Relaxed structures from a DFT study of a Ga vacancy near the interface of pseudomorphic Al0.5Ga0.5N on GaN(0001)

They can include metastable forms and reference structures, such as a clean host or a free molecule. Learned potentials proposed many of the starting structures, and made any amorphous part.

A periodic cell (Al40Ga119N160, charge +1), relaxed in r2SCAN:
319
Lattice="12.7344 0 0 0 11.0283 0 0 0 25.6158" pbc="T T T"
N 3.178 1.839 0.679
N 6.366 1.84 0.725
N 9.544 1.838 0.681
N 12.73 1.838 0.719
N 1.586 4.595 0.679
N 4.772 4.598 0.725
N 7.953 4.596 0.683
N 11.139 4.598 0.726
N 3.183 7.357 0.724
N 6.362 7.353 0.684
N 9.549 7.353 0.729
N 12.728 7.352 0.681
N 1.59 10.111 0.726
N 4.77 10.11 0.682
N 7.957 10.111 0.728
N 11.137 10.108 0.682
Ga 1.59 0.925 1.338
Ga 4.767 0.92 1.329
Ga 7.96 0.923 1.345
Ga 11.133 0.916 1.331
Ga 0 3.676 1.337
Ga 3.174 3.675 1.326
Ga 6.367 3.679 1.342
Ga 9.541 3.673 1.332
Ga 1.585 6.433 1.327
Ga 4.776 6.439 1.342
Ga 7.95 6.431 1.335
Ga 11.145 6.436 1.346
Ga 3.185 9.197 1.346
Ga 6.358 9.19 1.335
Ga 9.552 9.194 1.346
Ga 12.726 9.188 1.332
N 1.583 0.923 3.293
N 4.771 0.923 3.29
N 7.954 0.92 3.304
N 11.132 0.915 3.295
N 3.172 3.677 3.295
N 6.362 3.675 3.299
N 9.541 3.675 3.297
N 12.726 3.672 3.29
N 1.59 6.438 3.286
N 4.769 6.437 3.298
N 7.95 6.433 3.3
N 11.142 6.434 3.305
N 3.182 9.198 3.306
N 6.359 9.192 3.299
N 9.547 9.19 3.304
N 12.73 9.19 3.296
Ga 3.173 1.846 3.946
Ga 6.362 1.839 3.933
Ga 9.545 1.838 3.934
Ga 12.724 1.836 3.925
Ga 1.583 4.596 3.94
Ga 4.759 4.594 3.948
Ga 7.949 4.596 3.935
Ga 11.138 4.593 3.928
Ga 0.001 7.351 3.934
Ga 3.179 7.357 3.93
Ga 6.359 7.353 3.936
Ga 9.545 7.351 3.93
Ga 1.586 10.115 3.931
Ga 4.77 10.118 3.938
Ga 7.953 10.108 3.931
Ga 11.137 10.107 3.933
N 3.179 1.666 5.84
N 1.428 4.686 5.832
N 4.932 4.688 5.844
N 6.375 1.837 5.893
N 9.549 1.833 5.892
N 12.723 1.831 5.888
N 7.968 4.596 5.893
N 11.125 4.593 5.888
N 9.551 7.349 5.891
N -0.001 7.357 5.891
N 3.187 7.366 5.891
N 6.374 7.372 5.894
N 1.581 10.1 5.891
N 4.781 10.115 5.895
N 7.962 10.109 5.891
N 11.137 10.104 5.891
Ga 1.583 0.931 6.539
Ga 4.783 0.946 6.545
Ga 7.962 0.916 6.533
Ga 11.138 0.914 6.531
Ga 0.008 3.659 6.538
Ga 6.358 3.662 6.547
Ga 9.551 3.66 6.539
Ga 1.615 6.434 6.54
Ga 4.768 6.44 6.543
Ga 7.96 6.434 6.531
Ga 11.146 6.429 6.529
Ga 3.184 9.204 6.531
Ga 6.376 9.204 6.54
Ga 9.55 9.187 6.532
Ga 12.729 9.196 6.537
N 1.586 0.914 8.489
N 4.784 0.915 8.491
N 7.96 0.919 8.488
N 11.142 0.918 8.483
N 6.379 3.673 8.493
N 9.553 3.673 8.485
N 12.728 3.672 8.486
N 1.593 6.443 8.486
N 4.781 6.444 8.491
N 7.961 6.433 8.482
N 11.144 6.432 8.482
N 3.185 9.193 8.486
N 6.372 9.194 8.487
N 9.551 9.19 8.486
N 12.732 9.192 8.484
N 3.193 3.677 8.673
Ga 3.185 1.83 9.102
Ga 6.37 1.837 9.133
Ga 9.553 1.837 9.126
Ga 12.731 1.836 9.127
Ga 1.588 4.6 9.092
Ga 4.787 4.602 9.107
Ga 7.967 4.598 9.125
Ga 11.14 4.595 9.124
Ga -0.001 7.355 9.122
Ga 3.185 7.355 9.128
Ga 6.375 7.357 9.125
Ga 9.552 7.352 9.124
Ga 1.589 10.106 9.126
Ga 4.779 10.108 9.126
Ga 7.962 10.11 9.129
Ga 11.142 10.11 9.124
N 3.188 1.829 11.081
N 6.369 1.837 11.085
N 9.555 1.839 11.076
N 12.731 1.835 11.08
N 1.59 4.6 11.073
N 4.786 4.601 11.088
N 7.967 4.597 11.075
N 11.141 4.594 11.078
N 0.002 7.354 11.072
N 3.184 7.353 11.081
N 6.375 7.356 11.075
N 9.551 7.351 11.078
N 1.589 10.105 11.079
N 4.781 10.108 11.076
N 7.96 10.108 11.081
N 11.145 10.11 11.074
Ga 1.59 0.916 11.71
Ga 4.779 0.914 11.722
Ga 7.965 0.919 11.714
Ga 11.14 0.916 11.723
Ga -0.001 3.675 11.707
Ga 3.186 3.676 11.702
Ga 6.377 3.677 11.712
Ga 9.552 3.674 11.723
Ga 1.591 6.437 11.718
Ga 4.782 6.441 11.711
Ga 7.961 6.433 11.723
Ga 11.145 6.434 11.71
Ga 3.186 9.194 11.712
Ga 6.37 9.19 11.723
Ga 9.554 9.19 11.712
Ga 12.732 9.189 11.722
N 1.624 0.937 13.66
N 4.746 0.901 13.684
N 7.992 0.938 13.663
N 11.113 0.901 13.685
N 0.033 3.695 13.658
N 3.155 3.659 13.674
N 6.401 3.695 13.662
N 9.521 3.659 13.684
N 1.562 6.416 13.681
N 7.93 6.416 13.684
N 4.809 6.452 13.661
N 11.175 6.452 13.659
N 3.216 9.209 13.661
N 6.338 9.173 13.685
N 9.584 9.209 13.661
N 12.704 9.172 13.684
Ga 0.002 1.839 14.28
Al 3.185 1.84 14.264
Ga 6.371 1.839 14.281
Al 9.553 1.839 14.27
Al 1.595 4.595 14.263
Ga 4.777 4.596 14.278
Al 7.962 4.597 14.269
Ga 11.145 4.598 14.28
Al 0 7.353 14.267
Ga 3.186 7.354 14.28
Al 6.371 7.353 14.269
Ga 9.554 7.354 14.282
Ga 1.594 10.109 14.281
Al 4.777 10.108 14.269
Ga 7.962 10.11 14.282
Al 11.144 10.109 14.269
N 3.151 1.82 16.158
N 9.518 1.819 16.162
N 0.03 1.856 16.235
N 6.397 1.856 16.237
N 1.56 4.576 16.158
N 4.805 4.613 16.234
N 7.926 4.577 16.162
N 11.173 4.613 16.236
N 6.335 7.333 16.162
N 12.702 7.333 16.16
N 3.213 7.37 16.235
N 9.581 7.37 16.237
N 1.622 10.127 16.236
N 4.743 10.091 16.162
N 7.989 10.127 16.238
N 11.11 10.091 16.162
Al 1.597 0.923 16.802
Ga 4.767 0.915 16.807
Al 7.964 0.922 16.803
Ga 11.134 0.914 16.808
Al 0.005 3.68 16.802
Ga 3.175 3.672 16.807
Al 6.372 3.68 16.802
Ga 9.543 3.672 16.808
Ga 1.584 6.428 16.807
Al 4.78 6.436 16.802
Ga 7.951 6.429 16.808
Al 11.147 6.437 16.803
Al 3.188 9.194 16.802
Ga 6.359 9.186 16.808
Al 9.555 9.193 16.804
Ga 12.726 9.186 16.808
N 1.626 0.94 18.695
N 7.992 0.94 18.696
N 0.034 3.697 18.695
N 6.401 3.697 18.696
N 4.809 6.454 18.695
N 11.177 6.454 18.696
N 3.217 9.211 18.695
N 9.585 9.211 18.697
N 4.742 0.901 18.765
N 11.11 0.901 18.766
N 3.151 3.658 18.765
N 9.518 3.659 18.766
N 1.559 6.415 18.765
N 7.926 6.415 18.766
N 6.334 9.172 18.766
N 12.701 9.172 18.765
Ga 0.006 1.843 19.335
Al 3.178 1.836 19.334
Ga 6.373 1.843 19.335
Al 9.545 1.836 19.334
Al 1.586 4.593 19.334
Ga 4.782 4.6 19.335
Al 7.953 4.593 19.334
Ga 11.149 4.6 19.335
Ga 3.19 7.357 19.335
Al 6.362 7.35 19.334
Ga 9.557 7.357 19.335
Al 12.729 7.35 19.334
Ga 1.598 10.114 19.334
Al 4.77 10.107 19.334
Ga 7.965 10.114 19.336
Al 11.137 10.107 19.334
N 3.146 1.818 21.227
N 9.513 1.818 21.227
N 1.554 4.575 21.227
N 7.921 4.575 21.227
N 6.33 7.332 21.227
N 12.697 7.332 21.227
N 4.738 10.09 21.227
N 11.105 10.089 21.227
N 0.029 1.857 21.297
N 6.396 1.857 21.297
N 4.804 4.614 21.297
N 11.171 4.614 21.297
N 3.213 7.371 21.297
N 9.579 7.371 21.298
N 1.621 10.128 21.296
N 7.988 10.128 21.298
Al 1.593 0.922 21.863
Ga 4.764 0.915 21.862
Al 7.961 0.922 21.864
Ga 11.131 0.914 21.862
Al 0.001 3.68 21.863
Ga 3.172 3.672 21.861
Al 6.369 3.68 21.864
Ga 9.539 3.672 21.863
Ga 1.581 6.429 21.862
Al 4.778 6.437 21.864
Ga 7.948 6.429 21.863
Al 11.144 6.437 21.864
Al 3.185 9.194 21.863
Ga 6.356 9.186 21.863
Al 9.553 9.193 21.865
Ga 12.723 9.186 21.862
N 1.624 0.94 23.76
N 4.737 0.9 23.824
N 7.991 0.94 23.762
N 11.103 0.899 23.823
N 0.032 3.698 23.76
N 3.146 3.658 23.823
N 6.399 3.698 23.762
N 9.512 3.657 23.825
N 1.554 6.415 23.824
N 7.921 6.415 23.826
N 4.808 6.455 23.761
N 11.175 6.455 23.762
N 3.216 9.213 23.761
N 6.329 9.171 23.826
N 9.583 9.211 23.763
N 12.697 9.171 23.824
Ga 0 1.841 24.381
Al 3.177 1.838 24.391
Ga 6.369 1.842 24.384
Al 9.544 1.837 24.395
Al 1.585 4.595 24.391
Ga 4.776 4.599 24.383
Al 7.952 4.595 24.395
Ga 11.143 4.599 24.385
Ga 3.185 7.357 24.384
Al 6.361 7.352 24.395
Ga 9.552 7.356 24.388
Al 12.728 7.352 24.394
Ga 1.593 10.113 24.385
Al 4.769 10.109 24.395
Ga 7.96 10.113 24.387
Al 11.136 10.108 24.395

A periodic cell (Al40Ga119N160, charge +2, net moment 1 μB), relaxed in r2SCAN:
319
Lattice="12.7344 0 0 0 11.0283 0 0 0 25.6158" pbc="T T T"
N 3.154 1.804 0.669
N 6.349 1.811 0.716
N 9.519 1.826 0.684
N 12.705 1.825 0.717
N 1.545 4.587 0.669
N 7.937 4.585 0.678
N 11.106 4.585 0.724
N 3.15 7.349 0.713
N 6.348 7.339 0.677
N 9.52 7.337 0.731
N 12.697 7.34 0.675
N 1.564 10.092 0.718
N 4.752 10.085 0.68
N 7.935 10.092 0.73
N 11.111 10.095 0.678
N 4.746 4.579 0.773
Ga 3.106 3.633 1.25
Ga 1.555 0.897 1.322
Ga 4.752 0.89 1.312
Ga 7.946 0.898 1.344
Ga 11.107 0.9 1.324
Ga 6.381 3.639 1.286
Ga 9.517 3.658 1.337
Ga 12.691 3.662 1.324
Ga 1.55 6.429 1.31
Ga 7.928 6.416 1.341
Ga 11.115 6.423 1.34
Ga 4.75 6.465 1.284
Ga 3.158 9.187 1.336
Ga 6.342 9.171 1.336
Ga 9.531 9.176 1.344
Ga 12.697 9.175 1.322
N 1.554 0.901 3.281
N 4.753 0.891 3.277
N 7.925 0.895 3.309
N 11.103 0.902 3.29
N 3.111 3.638 3.278
N 6.336 3.64 3.298
N 9.491 3.66 3.31
N 12.686 3.659 3.284
N 1.554 6.429 3.274
N 4.729 6.426 3.296
N 7.907 6.402 3.315
N 11.103 6.417 3.303
N 6.333 9.145 3.309
N 3.154 9.172 3.301
N 9.519 9.168 3.306
N 12.698 9.178 3.287
Ga 4.722 4.565 3.472
Ga 3.155 1.798 3.878
Ga 6.335 1.799 3.93
Ga 9.517 1.818 3.932
Ga 12.695 1.82 3.908
Ga 1.535 4.592 3.874
Ga 11.093 4.579 3.923
Ga 3.133 7.342 3.927
Ga 9.508 7.331 3.934
Ga 12.689 7.345 3.917
Ga 1.554 10.092 3.916
Ga 4.75 10.08 3.923
Ga 7.926 10.078 3.93
Ga 11.107 10.094 3.926
Ga 7.909 4.576 3.965
Ga 6.327 7.315 3.966
N 3.173 1.567 5.794
N 1.34 4.722 5.79
N 6.34 1.813 5.891
N 9.513 1.819 5.892
N 12.698 1.825 5.871
N 7.802 4.545 5.932
N 11.067 4.58 5.886
N 6.247 7.23 5.933
N 3.147 7.336 5.889
N 9.483 7.318 5.897
N 12.677 7.359 5.878
N 1.562 10.091 5.88
N 4.763 10.061 5.883
N 7.914 10.063 5.893
N 11.104 10.098 5.886
Ga 1.526 0.904 6.526
Ga 4.803 0.857 6.533
Ga 7.947 0.878 6.534
Ga 11.109 0.905 6.524
Ga 12.66 3.64 6.524
Ga 9.481 3.651 6.538
Ga 11.095 6.423 6.524
Ga 1.544 6.487 6.529
Ga 6.335 9.127 6.541
Ga 3.158 9.193 6.528
Ga 9.522 9.164 6.53
Ga 12.695 9.194 6.526
Ga 7.897 6.393 6.561
Ga 6.278 3.551 6.693
Ga 4.618 6.411 6.698
N 4.142 4.247 6.986
N 3.46 3.841 8.179
N 4.838 0.922 8.466
N 7.989 0.924 8.486
N 11.172 0.937 8.475
N 1.637 0.975 8.461
N 0.069 3.696 8.459
N 9.595 3.684 8.484
N 7.974 6.439 8.507
N 11.162 6.446 8.476
N 1.618 6.494 8.463
N 0.02 9.221 8.476
N 3.198 9.22 8.479
N 6.388 9.206 8.487
N 9.568 9.196 8.483
N 6.448 3.676 8.595
N 4.809 6.505 8.6
Ga 3.272 1.88 9.01
Ga 1.669 4.66 9.011
Ga 9.583 1.847 9.129
Ga 0.028 1.86 9.12
Ga 11.189 4.613 9.119
Ga 0.007 7.384 9.121
Ga 9.572 7.363 9.132
Ga 1.611 10.145 9.119
Ga 4.798 10.115 9.133
Ga 7.984 10.117 9.132
Ga 11.157 10.127 9.123
Ga 6.418 1.82 9.178
Ga 8.041 4.614 9.17
Ga 4.934 4.689 9.242
Ga 3.186 7.408 9.176
Ga 6.422 7.401 9.174
N 3.225 1.895 10.98
N 1.66 4.609 10.98
N 6.398 1.845 11.108
N 0.025 1.857 11.061
N 9.581 1.854 11.075
N 4.817 4.62 11.135
N 8.005 4.615 11.107
N 11.18 4.61 11.066
N 0.029 7.371 11.064
N 3.201 7.38 11.105
N 6.404 7.379 11.11
N 9.575 7.365 11.081
N 1.615 10.138 11.065
N 4.798 10.132 11.075
N 7.981 10.122 11.082
N 11.168 10.127 11.069
Ga 4.789 0.944 11.714
Ga 7.998 0.927 11.732
Ga 11.171 0.933 11.722
Ga 1.631 0.956 11.677
Ga 0.051 3.699 11.678
Ga 3.21 3.695 11.72
Ga 6.421 3.683 11.747
Ga 9.595 3.686 11.737
Ga 1.613 6.44 11.71
Ga 11.171 6.45 11.712
Ga 4.803 6.477 11.747
Ga 0.023 9.211 11.719
Ga 3.201 9.224 11.727
Ga 6.39 9.218 11.745
Ga 9.578 9.205 11.717
Ga 7.992 6.452 11.752
N 1.653 0.959 13.629
N 0.064 3.713 13.63
N 4.756 0.919 13.672
N 8.014 0.949 13.671
N 11.136 0.915 13.679
N 3.172 3.672 13.671
N 6.424 3.706 13.68
N 9.548 3.67 13.69
N 1.579 6.42 13.668
N 7.949 6.43 13.703
N 4.825 6.47 13.68
N 11.195 6.464 13.656
N 3.232 9.226 13.665
N 6.353 9.191 13.697
N 9.602 9.221 13.662
N 12.725 9.187 13.676
Ga 6.387 1.847 14.29
Al 9.575 1.85 14.277
Ga 0.028 1.857 14.266
Al 3.201 1.853 14.271
Al 1.612 4.607 14.269
Ga 4.797 4.609 14.29
Al 7.986 4.608 14.284
Ga 11.174 4.608 14.278
Al 0.02 7.364 14.265
Ga 3.196 7.368 14.287
Al 6.388 7.369 14.286
Ga 9.576 7.367 14.291
Ga 1.609 10.133 14.277
Al 4.79 10.127 14.276
Ga 7.982 10.122 14.294
Al 11.163 10.122 14.269
N 3.161 1.829 16.16
N 9.531 1.827 16.166
N 0.044 1.866 16.223
N 6.406 1.861 16.241
N 1.571 4.584 16.158
N 4.815 4.62 16.24
N 7.94 4.583 16.172
N 11.189 4.62 16.232
N 6.345 7.343 16.173
N 12.715 7.341 16.156
N 3.22 7.379 16.238
N 9.594 7.377 16.241
N 1.631 10.14 16.23
N 4.752 10.102 16.165
N 8 10.134 16.244
N 11.121 10.098 16.16
Al 1.605 0.932 16.803
Ga 4.775 0.924 16.815
Al 7.974 0.929 16.808
Ga 11.149 0.922 16.806
Al 0.017 3.686 16.803
Ga 3.185 3.68 16.813
Al 6.382 3.686 16.808
Ga 9.558 3.679 16.812
Ga 1.592 6.436 16.811
Al 4.788 6.444 16.808
Ga 7.963 6.437 16.816
Al 11.16 6.443 16.803
Ga 0.002 9.194 16.806
Al 3.195 9.203 16.803
Ga 6.368 9.195 16.815
Al 9.567 9.201 16.807
N 1.628 0.943 18.696
N 7.995 0.943 18.7
N 0.037 3.698 18.696
N 6.402 3.699 18.701
N 4.81 6.455 18.701
N 11.18 6.455 18.695
N 3.218 9.213 18.696
N 9.588 9.213 18.699
N 4.744 0.904 18.771
N 11.114 0.903 18.764
N 3.153 3.66 18.77
N 9.522 3.661 18.768
N 1.561 6.416 18.768
N 7.929 6.417 18.773
N 6.336 9.175 18.771
N 12.704 9.174 18.764
Ga 0.007 1.845 19.334
Al 3.178 1.838 19.337
Ga 6.376 1.845 19.338
Al 9.548 1.837 19.333
Al 1.587 4.594 19.336
Ga 4.783 4.602 19.338
Al 7.955 4.594 19.337
Ga 11.151 4.602 19.334
Ga 3.191 7.359 19.335
Al 6.362 7.351 19.337
Ga 9.56 7.359 19.334
Al 12.729 7.352 19.333
Ga 1.598 10.116 19.332
Al 4.77 10.108 19.334
Ga 7.968 10.116 19.335
Al 11.139 10.109 19.333
N 3.139 1.816 21.232
N 9.508 1.814 21.227
N 1.548 4.571 21.232
N 7.914 4.57 21.232
N 6.322 7.327 21.233
N 12.689 7.329 21.227
N 4.732 10.085 21.228
N 11.098 10.086 21.227
N 0.021 1.853 21.297
N 6.391 1.854 21.304
N 4.798 4.61 21.305
N 11.164 4.611 21.297
N 3.207 7.367 21.301
N 9.574 7.367 21.298
N 1.614 10.124 21.295
N 7.982 10.123 21.298
Al 1.583 0.917 21.858
Ga 4.758 0.908 21.856
Al 7.957 0.916 21.86
Ga 11.123 0.909 21.858
Ga 3.165 3.668 21.861
Al 6.362 3.675 21.866
Ga 9.534 3.666 21.858
Al 12.725 3.674 21.859
Ga 1.571 6.427 21.855
Al 4.77 6.432 21.865
Ga 7.943 6.425 21.858
Al 11.135 6.432 21.861
Al 3.178 9.191 21.857
Ga 6.351 9.182 21.858
Al 9.546 9.188 21.862
Ga 12.715 9.182 21.857
N 1.606 0.929 23.757
N 4.725 0.886 23.823
N 7.98 0.928 23.761
N 11.088 0.89 23.823
N 3.131 3.648 23.837
N 9.497 3.646 23.823
N 0.012 3.688 23.758
N 6.383 3.689 23.774
N 1.535 6.408 23.821
N 4.793 6.443 23.773
N 7.909 6.405 23.823
N 11.157 6.445 23.761
N 3.202 9.205 23.757
N 6.317 9.161 23.824
N 9.568 9.201 23.762
N 12.68 9.163 23.821
Al 3.161 1.816 24.376
Ga 6.357 1.821 24.368
Al 9.53 1.828 24.392
Ga 12.716 1.83 24.373
Al 1.559 4.589 24.376
Ga 4.761 4.588 24.38
Al 7.945 4.588 24.384
Ga 11.123 4.59 24.378
Al 6.354 7.344 24.384
Ga 9.536 7.346 24.384
Al 12.706 7.344 24.386
Ga 3.162 7.352 24.365
Ga 1.574 10.101 24.373
Al 4.757 10.093 24.387
Ga 7.947 10.1 24.383
Al 11.119 10.099 24.389

A periodic cell (Al40Ga119N160, charge +2, net moment 1 μB), relaxed in r2SCAN:
319
Lattice="12.7344 0 0 0 11.0283 0 0 0 25.6158" pbc="T T T"
N 6.369 1.845 0.728
N 12.733 1.826 0.693
N 3.18 1.855 0.689
N 9.547 1.853 0.687
N 1.591 4.609 0.665
N 4.771 4.601 0.741
N 7.96 4.6 0.69
N 11.141 4.613 0.709
N 3.185 7.364 0.716
N 6.364 7.359 0.68
N 9.545 7.364 0.717
N 12.731 7.372 0.659
N 1.597 10.118 0.715
N 4.772 10.117 0.681
N 7.959 10.12 0.728
N 11.133 10.116 0.67
Ga 1.593 0.925 1.319
Ga 4.77 0.923 1.318
Ga 7.964 0.929 1.335
Ga 11.135 0.919 1.311
Ga 0.002 3.667 1.261
Ga 3.162 3.69 1.323
Ga 6.373 3.682 1.331
Ga 9.556 3.689 1.323
Ga 7.952 6.441 1.321
Ga 1.579 6.452 1.299
Ga 4.777 6.451 1.326
Ga 11.149 6.46 1.306
Ga 3.187 9.201 1.333
Ga 6.36 9.196 1.322
Ga 9.553 9.2 1.331
Ga 12.727 9.206 1.307
N 12.731 3.63 3.193
N 1.593 0.927 3.284
N 4.771 0.93 3.291
N 7.965 0.931 3.306
N 11.134 0.922 3.285
N 3.133 3.711 3.346
N 6.37 3.68 3.301
N 9.584 3.705 3.331
N 4.77 6.448 3.291
N 7.954 6.437 3.295
N 1.571 6.46 3.264
N 11.155 6.468 3.265
N 3.183 9.195 3.301
N 6.362 9.197 3.293
N 9.55 9.193 3.298
N 12.73 9.228 3.271
Ga 11.223 4.625 3.825
Ga 6.365 1.839 3.914
Ga 9.56 1.849 3.902
Ga 12.731 1.83 3.888
Ga 3.174 1.857 3.89
Ga 1.49 4.624 3.855
Ga 4.76 4.606 3.875
Ga 7.966 4.605 3.904
Ga 3.169 7.351 3.904
Ga 6.363 7.359 3.918
Ga 9.555 7.351 3.904
Ga 12.731 7.407 3.908
Ga 1.593 10.12 3.907
Ga 4.772 10.114 3.918
Ga 7.959 10.109 3.91
Ga 11.136 10.118 3.914
N 11.836 4.845 5.711
N 0.79 4.859 5.707
N 3.191 1.624 5.823
N 4.971 4.709 5.808
N 6.379 1.823 5.889
N 9.559 1.828 5.881
N 12.73 1.76 5.874
N 7.981 4.597 5.884
N 3.14 7.309 5.879
N 6.368 7.34 5.887
N 9.57 7.315 5.877
N 12.725 7.527 5.866
N 1.61 10.116 5.877
N 4.776 10.083 5.887
N 7.963 10.084 5.88
N 11.113 10.125 5.88
Ga 4.815 0.886 6.547
Ga 7.948 0.868 6.529
Ga 11.125 0.887 6.542
Ga 6.366 3.634 6.548
Ga 7.967 6.44 6.532
Ga 1.485 6.517 6.516
Ga 4.748 6.471 6.548
Ga 11.223 6.533 6.515
Ga 3.174 9.172 6.519
Ga 6.371 9.177 6.526
Ga 9.554 9.169 6.52
Ga 12.724 9.282 6.537
Ga 1.582 0.881 6.557
Ga 9.331 3.527 6.626
Ga 0.028 3.443 6.689
N 1.587 0.905 8.497
N 4.786 0.904 8.486
N 7.966 0.913 8.481
N 11.144 0.911 8.492
N 6.381 3.663 8.485
N 9.559 3.668 8.489
N 1.575 6.428 8.46
N 4.773 6.435 8.486
N 7.96 6.427 8.48
N 11.15 6.426 8.464
N 3.181 9.176 8.476
N 6.372 9.184 8.476
N 9.552 9.178 8.476
N 12.732 9.202 8.489
N 12.732 3.629 8.56
N 3.186 3.667 8.714
Ga 3.191 1.78 9.135
Ga 6.372 1.822 9.143
Ga 1.563 4.622 9.142
Ga 4.817 4.614 9.134
Ga 7.954 4.61 9.148
Ga 11.146 4.607 9.137
Ga 3.173 7.343 9.127
Ga 9.553 7.346 9.125
Ga 6.373 7.355 9.128
Ga 12.729 7.365 9.131
Ga 1.595 10.088 9.142
Ga 4.779 10.087 9.127
Ga 7.961 10.094 9.13
Ga 11.136 10.096 9.139
Ga 9.559 1.806 9.156
Ga 12.732 1.785 9.195
N 3.187 1.826 11.083
N 6.368 1.829 11.083
N 9.554 1.834 11.085
N 12.731 1.819 11.118
N 1.589 4.596 11.084
N 4.781 4.59 11.083
N 7.964 4.59 11.077
N 11.138 4.589 11.075
N 0.001 7.35 11.072
N 3.178 7.342 11.074
N 6.37 7.347 11.071
N 9.55 7.343 11.073
N 1.591 10.099 11.086
N 4.778 10.101 11.071
N 7.958 10.102 11.077
N 11.141 10.104 11.081
Ga 1.597 0.903 11.739
Ga 4.78 0.905 11.734
Ga 7.96 0.909 11.726
Ga 3.184 3.669 11.73
Ga 6.373 3.666 11.727
Ga 9.55 3.67 11.739
Ga 12.73 3.669 11.729
Ga 1.588 6.436 11.737
Ga 4.777 6.436 11.72
Ga 7.958 6.431 11.732
Ga 11.143 6.432 11.722
Ga 3.187 9.182 11.721
Ga 6.367 9.183 11.729
Ga 9.55 9.182 11.721
Ga 12.73 9.185 11.735
Ga 11.135 0.903 11.752
N 1.626 0.932 13.674
N 4.745 0.897 13.686
N 7.991 0.933 13.665
N 11.109 0.896 13.699
N 0.031 3.692 13.666
N 3.153 3.654 13.683
N 6.399 3.69 13.664
N 9.52 3.655 13.688
N 1.56 6.413 13.688
N 4.807 6.448 13.66
N 7.928 6.411 13.684
N 11.174 6.448 13.662
N 3.216 9.203 13.663
N 6.336 9.168 13.684
N 9.581 9.203 13.663
N 12.703 9.169 13.688
Ga 0.002 1.835 14.295
Al 3.187 1.835 14.28
Ga 6.369 1.835 14.293
Al 9.549 1.835 14.283
Al 1.593 4.592 14.278
Ga 4.777 4.594 14.291
Al 7.959 4.593 14.279
Ga 11.143 4.595 14.295
Al -0.001 7.349 14.28
Ga 3.186 7.35 14.292
Al 6.368 7.349 14.276
Ga 9.552 7.35 14.292
Ga 1.595 10.103 14.295
Al 4.776 10.104 14.278
Ga 7.96 10.105 14.292
Al 11.141 10.103 14.282
N 3.152 1.819 16.167
N 9.516 1.819 16.169
N 0.029 1.854 16.243
N 6.396 1.854 16.241
N 1.559 4.574 16.165
N 4.805 4.611 16.239
N 7.925 4.575 16.166
N 11.172 4.611 16.242
N 6.334 7.332 16.164
N 12.701 7.331 16.166
N 3.213 7.367 16.24
N 9.579 7.367 16.24
N 1.622 10.124 16.242
N 4.742 10.089 16.165
N 7.988 10.125 16.241
N 11.109 10.088 16.168
Al 1.597 0.921 16.811
Ga 4.768 0.913 16.817
Al 7.962 0.92 16.812
Ga 11.133 0.913 16.816
Al 0.005 3.678 16.811
Ga 3.176 3.671 16.816
Al 6.371 3.678 16.811
Ga 9.541 3.671 16.817
Ga 1.583 6.427 16.816
Al 4.78 6.435 16.81
Ga 7.949 6.428 16.816
Al 11.146 6.435 16.811
Al 3.189 9.192 16.811
Ga 6.358 9.184 16.816
Al 9.554 9.191 16.811
Ga 12.726 9.184 16.816
N 1.627 0.941 18.7
N 7.991 0.941 18.701
N 0.034 3.698 18.701
N 6.401 3.697 18.7
N 4.81 6.454 18.7
N 11.176 6.455 18.7
N 3.219 9.211 18.7
N 9.583 9.211 18.7
N 4.744 0.902 18.77
N 11.109 0.902 18.77
N 3.152 3.659 18.77
N 9.517 3.66 18.77
N 1.56 6.416 18.769
N 7.925 6.416 18.77
N 6.334 9.172 18.77
N 12.701 9.173 18.769
Ga 0.007 1.844 19.338
Al 3.179 1.837 19.337
Ga 6.374 1.845 19.342
Al 9.544 1.837 19.337
Al 1.587 4.594 19.338
Ga 4.783 4.601 19.34
Al 7.952 4.594 19.339
Ga 11.149 4.601 19.339
Ga 3.192 7.358 19.338
Al 6.361 7.351 19.34
Ga 9.556 7.358 19.338
Al 12.729 7.351 19.336
Ga 1.599 10.115 19.337
Al 4.771 10.108 19.339
Ga 7.965 10.115 19.34
Al 11.136 10.108 19.336
N 3.149 1.822 21.228
N 9.511 1.822 21.228
N 1.556 4.578 21.229
N 7.92 4.578 21.231
N 6.33 7.336 21.232
N 12.698 7.336 21.227
N 4.74 10.094 21.23
N 11.104 10.092 21.226
N 0.03 1.859 21.299
N 6.397 1.861 21.304
N 4.806 4.617 21.301
N 11.171 4.617 21.299
N 3.216 7.374 21.299
N 9.578 7.374 21.298
N 1.623 10.131 21.296
N 7.987 10.132 21.3
Al 1.598 0.925 21.859
Ga 4.765 0.918 21.864
Al 7.961 0.926 21.866
Ga 11.129 0.917 21.856
Al 0.003 3.683 21.86
Ga 3.176 3.675 21.86
Al 6.37 3.683 21.869
Ga 9.539 3.674 21.86
Ga 1.583 6.434 21.856
Al 4.779 6.439 21.865
Ga 7.948 6.431 21.863
Al 11.144 6.441 21.858
Al 3.188 9.197 21.861
Ga 6.357 9.19 21.863
Al 9.552 9.197 21.861
Ga 12.724 9.192 21.855
N 1.633 0.946 23.756
N 4.739 0.906 23.829
N 7.993 0.947 23.765
N 11.1 0.905 23.817
N 0.034 3.703 23.759
N 3.15 3.663 23.824
N 6.4 3.704 23.77
N 9.512 3.662 23.823
N 1.557 6.423 23.817
N 7.922 6.417 23.826
N 4.811 6.457 23.765
N 11.175 6.464 23.755
N 3.221 9.218 23.758
N 6.332 9.177 23.827
N 9.582 9.218 23.758
N 12.698 9.182 23.817
Ga 0.002 1.837 24.357
Al 3.18 1.846 24.391
Ga 6.371 1.846 24.381
Al 9.546 1.845 24.391
Al 1.591 4.604 24.375
Ga 4.776 4.603 24.386
Al 7.956 4.6 24.393
Ga 11.141 4.608 24.364
Ga 3.188 7.364 24.373
Al 6.364 7.357 24.39
Ga 9.55 7.363 24.374
Al 12.73 7.363 24.375
Ga 1.598 10.118 24.372
Al 4.771 10.114 24.39
Ga 7.962 10.118 24.381
Al 11.135 10.114 24.382
